{"formula": "Ti2SiO6", "sg": "C222", "xc": "HSE06", "formation energy from the elements [eV atom⁻¹]": -3.06}